Computed values

compound	case	theory	remark	result
adsorbate-free Rh (111) facet	Se atom (bonded to 3 Rh of the surface) of reacted H2Se (split into Se (on Rh) and 2 × H (on Rh)), coverage 1.01 per nm²	r2SCAN ΔSCF on r2SCAN+rVV10 geometries	not checked against measurements; other products may be lower	ΔEB(Se 3d5/2) relative to Se bound to 2 H in H2Se(g), with the adsorbate-free work function φ added to the Fermi-referenced EB -3.31 eV; Se 3d5/2 binding-energy shift excluding final-state relaxation, with the pre-adsorption surface work function added (reference: Se bonded to 2 H in gas-phase H2Se) 1.14 eV; screening contribution to the Se 3d5/2 binding energy shift with respect to Se bound to 2 H in gaseous H2Se, with the work function of the adsorbate-free surface added -4.45 eV
hydroxylated α-cristobalite SiO2(101) (single silanols, 4.9 OH/nm²)	Se atom (in C6H17HfN2Se; bonded to H and Hf; accepting an H bond from O) of the adsorbed product of the step O-Hf(NEtMe)3* + H2Se → O-Hf(NEtMe)2(SeH)* + HNEtMe (earlier: Hf(NEtMe)4 binds at O-H and loses NEtMe as HNEtMe), coverage 0.61 per nm²	PBEsol ΔSCF on r2SCAN+rVV10 geometries	not checked against measurements; the product may have lower forms	Se 3d5/2 binding energy shift relative to Se bonded to 2 H in gas-phase H2Se -2.49 eV